Crystal	Symmetry	System	Method	Remark	Result
WTeSe	C2/m, monoclinic	-	PBE+D3(BJ)	doubtful	hole mass (harmonic mean over directions) 1.071 m_e
ordered AgAl0.25In0.75Te2	C2, monoclinic	-	r²SCAN	-	hole mass (harmonic mean over directions) 0.197 m_e; energy of mixing from AgInTe2 and AgAlTe2 in the I-42d structure 2.482 meV/atom
ordered Sc0.75Al0.125In0.125N	Cm, monoclinic	-	GGA-PBE	-	hole mass (harmonic mean over directions) 0.441 m_e
SnBiSbTe4	R-3m, rhombohedral	-	LDA	-	hole mass (harmonic mean over directions) 0.144 m_e
PbZnO2	P4mm, tetragonal	isolated sheet, 2-layer-thick film	rVV10	-	hole mass (harmonic mean over directions) 0.573 m_e
ordered Na0.5Li0.5Ta0.5Nb0.5O3	R3, rhombohedral	-	RPBE	-	hole mass (harmonic mean over directions) 2.801 m_e
ordered Hf0.5Ti0.5S2	P2_12_12, orthorhombic	-	WC	doubtful: the gap is so narrow that the bands may be inverted	hole mass (harmonic mean over directions) 0.166 m_e
Ga2Al2Sb3As	Pm	-	r²SCAN	-	hole mass (harmonic mean over directions) 0.113 m_e
Janus SnSSe	P3m1	-	PBEsol+D3(BJ)	-	hole mass (harmonic mean over directions) 0.634 m_e
ordered SnSe0.25S1.75	P3m1, trigonal	-	rVV10	-	hole mass (harmonic mean over directions) 0.718 m_e; shear modulus (Hill average) 20.17 GPa; Young's modulus (Hill average) 50.98 GPa; highest zone-centre vibration of the computed cell 305.7 cm⁻¹; energy of mixing from SnS2 and SnSe2 in the P-3m1 structure 3.230 meV/atom; Poisson's ratio (Hill average) 0.264
MgPbHfTiO6	R3m, rhombohedral	-	GGA-PBEsol	-	hole mass (harmonic mean over directions) 1.687 m_e
Y2AsPO8	I-4m2, tetragonal	-	r²SCAN	-	hole mass (harmonic mean over directions) 3.491 m_e; energy of mixing from YAsO4 and YPO4 in the I41/amd structure 6.626 meV/atom
WTeMo2O12	P4, tetragonal	-	GGA-PBEsol	doubtful	hole mass (harmonic mean over directions) 1.818 m_e
LiSbO2	P4mm, tetragonal	isolated sheet, 3-layer-thick film	r²SCAN	-	hole mass (harmonic mean over directions) 1.713 m_e
CaMg3CdO5	Imm2, orthorhombic	-	GGA-PBEsol	doubtful	hole mass (harmonic mean over directions) 1.918 m_e
YScInN3	Pmmm	-	GGA-PBEsol	-	hole mass (harmonic mean over directions) 0.445 m_e; shear modulus (Hill average) 114.1 GPa; Young's modulus (Hill average) 283.5 GPa; highest zone-centre vibration of the computed cell 605.0 cm⁻¹; energy of mixing from Sc2InN3 and Y2InN3 in the Pmmm structure 19.93 meV/atom; Poisson's ratio (Hill average) 0.242
ordered Mg0.25Zn0.75I2	P-3m1, trigonal	-	LDA	-	hole mass (harmonic mean over directions) 0.541 m_e; shear modulus (Hill average) 16.60 GPa; Young's modulus (Hill average) 42.67 GPa; elastic constant C11 72.57 GPa; elastic constant C12 26.76 GPa; elastic constant C13 17.31 GPa
MoSeTe	P63mc	-	LDA	-	hole mass (harmonic mean over directions) 1.129 m_e
ScAl2Ga3As6	P31m, trigonal	-	r²SCAN	-	hole mass (harmonic mean over directions) 0.290 m_e; highest zone-centre vibration of the computed cell 355.4 cm⁻¹; energy of mixing from AlGaAs2 and ScGaAs2 in the P3m1 structure 8.191 meV/atom
ordered Na0.5Li0.5MgVO4	Amm2, orthorhombic	-	rSCAN	doubtful	hole mass (harmonic mean over directions) 2.529 m_e
Ga3B3As5N	P31m, trigonal	-	GGA-PBEsol	-	hole mass (harmonic mean over directions) 0.274 m_e; shear modulus (Hill average) 76.09 GPa; Young's modulus (Hill average) 185.3 GPa; highest zone-centre vibration of the computed cell 862.7 cm⁻¹; energy of mixing from GaBN2 and GaBAs2 in the P3m1 structure -34.52 meV/atom; Poisson's ratio (Hill average) 0.217
AgP2BiSe6	P2_1, monoclinic	-	optB88-vdW	-	hole mass (harmonic mean over directions) 2.413 m_e
ordered Hf1.5Zr1.5SiO8	F222, orthorhombic	-	r²SCAN	doubtful	hole mass (harmonic mean over directions) 3.351 m_e
ordered W0.5Mo0.5S2	Cm, monoclinic	isolated sheet, 2-layer-thick film	PBE+D3(BJ)	-	hole mass (harmonic mean over directions) 0.926 m_e